CoSi2 [Fm-3m, cubic], ruthenium diffusing interstitially | PBEsol on r2SCAN geometries (remark: not checked against measurements) | E_m (3D) 2.69 eV | E_sol of Ru at the highest saddle point (μ_Ru = E_bulk) 2.14 eV
3C-SiC, manganese diffusing interstitially, path: the lowest for long-range travel, charge +2 | r²SCAN (remark: not checked against measurements) | diffusion barrier 2.58 eV | migration volume ΔV_m = ∂E_m/∂P 3.1 Å3 | ∂E_m/∂ε_biax in the (001) plane, tensile strain positive -59 meV/% | minimum strain derivative of the migration barrier over orientations, uniaxial stress along [110] (tensile strain positive) -82 meV/% | maximum strain derivative of the migration barrier over orientations, uniaxial stress along [110] (tensile strain positive) 20 meV/%